Within r²SCAN+rVV10, the (11-20) facet of Mn2SnF6 [P-31m, trigonal] (11.1 Å slab) (remark: doubtful: it includes the strain energy of another functional's geometry) is found to have a surface energy of 0.41 J/m². Within HSE06, the (1 0 1) facet of Ba5Mg4Ga [P4/mmm, tetragonal] (8.1 Å slab) is found to have a calculated band gap of 0.00 eV. V2Pd2C [R-3m, rhombohedral] was studied in MGGAC, where its density of states within about 0.4 eV of the Fermi level equals 0.854 states/eV per atom. Within r²SCAN+SOC, a C atom occupying a P lattice site in Ba2ScP2 [C2/c, monoclinic] (1/12 substitution) (remark: doubtful: it includes the strain energy of another functional's geometry) is found to have a substitution energy of 3.20 eV. Within r2SCAN, Hf3PdNi2Al3 [P-62m] is found to have a volume of 16.1 Å³ per atom. A neutral N vacancy defect (site 4 of 4) in Ba2NbN3 [C2/c, monoclinic] (24-atom host supercell, chemical potentials taken from the elemental phases) was studied in r²SCAN+D3(BJ)-ATM (remark: doubtful: it includes the strain energy of another functional's geometry), where its defect formation energy equals 3.74 eV. A neutral Zn-on-Te antisite (site 1 of 3) in MgZn5S3Te3 [P3m1] (36-atom cell) was studied in r2SCAN, where its mean outward shift of the defect site's first shell of neighbours equals -0.099 Å and its largest shift of a host atom equals 0.230 Å. A 2D form of SrHI [P4/nmm, tetragonal] (2-layer) was studied in rVV10, where its ionization potential equals 6.41 eV. A Cu atom occupying a Ti lattice site in TiO2-II (12.5% Cu doping) was studied in LDA, where its net spin moment of the cell equals 1.014 μB and its largest spin moment on one atom equals 0.435 μB. A Si atom occupying a Ge lattice site in Rb2CdGe [Cmcm, orthorhombic] (1/8 substitution) was studied in M05, where its calculated widest gap near the Fermi level equals 1.509 eV and its calculated gap between filled and empty levels equals 1.509 eV. A 2D form of Re2SSeTe2 [P-1, triclinic] (2-layer) was studied in r2SCAN, where its electron affinity equals 4.08 eV. Within r²SCAN+SOC, Ca3Pd2Ag [P4/mmm, tetragonal] is found to have an energy of formation of -0.55 eV per atom. Within LDA, a neutral N vacancy defect (site 3 of 5) in In4GaN5 [R3m, rhombohedral] (30-atom host supercell, chemical potentials taken from the elemental phases) (remark: doubtful: it includes the strain energy of another functional's geometry) is found to have a defect formation energy of 1.89 eV. Pd at a substitutional site (site 1 of 2) in Cu [C2/m, monoclinic] (1/27 substitution) was studied in PBEsol, where its substitution energy equals -0.34 eV. Within HSE06, the (1 1 0) facet of BaCaZnIn [F-43m, cubic] (13.9 Å slab) is found to have a work function of 2.91 eV. Within r2SCAN, neutral antisite Ga on the Sn sublattice in Y3NiGa3Sn2 [P31m, trigonal] (27-atom host supercell) is found to have a density of states within about 0.4 eV of the Fermi level of 0.432 states/eV per atom. A Sn atom occupying a Se lattice site in 1T-TiSe2 (1/18 substitution) was studied in PET-MAD-S 1.6 (machine-learned potential) (remark: doubtful: it includes the strain energy of another functional's geometry), where its substitution energy equals 2.57 eV. Within rMS-RPBEl, the (1 0 0) facet of barite-type BaCrO4 (9.0 Å slab) is found to have an ionization potential of 5.53 eV. Within r2SCAN, Al7P4SbAs2 [P1, triclinic] is found to have a longitudinal speed of sound in a polycrystal of 6.769 km/s, a transverse speed of sound in a polycrystal of 3.873 km/s and an elastic Debye temperature of 455.5 K. Within MS-B86bl, the (10-11) facet of Au2SnSb2 [R-3m, rhombohedral] (10.6 Å slab) is found to have a density of states within about 0.2 eV of the Fermi level of 0.436 states/eV per atom. BaIrGe [P213, cubic] was studied in optPBE-vdW, where its density of states within about 0.4 eV of the Fermi level equals 0.635 states/eV per atom. The (1 1 0) facet of TiVO4 [I41md, tetragonal] (11.4 Å slab) was studied in PBEsol, where its density of states within about 0.2 eV of the Fermi level equals 0.203 states/eV per atom, its spin polarisation near the Fermi level equals 94.38 % and its largest spin moment on one atom equals 1.137 μB. The (0 1 0) facet of Bi2O3 [Pbcn, orthorhombic] (10.4 Å slab) was studied in HSE06, where its electron affinity equals 2.03 eV. Zr3Ti3GaBi2 [P-62m, hexagonal] was studied in PBEsol, where its volume equals 20.2 Å³ per atom.